| Compound | System | Theory | Remark | Binding energy of the Ir 4f7/2 photoemission line (zero at the Fermi level, calibrated using one measured line) [eV] | Ir 4f7/2 chemical shift referenced to the substrate's own Ir 4f7/2 line [eV] |
|---|---|---|---|---|---|
| bare Ir(111) | surface Ir atom (bonded to 9 Ir, and to C of the adsorbate; 0.1 Å above the adsorbate-free surface's top heavy atom; one of 2 alike) beside intact adsorbed CH2, coverage 0.98 per nm² | PBEsol ΔSCF on r2SCAN+rVV10 geometries | at best metastable, as a reacted form is lower | 60.52 | -0.29 |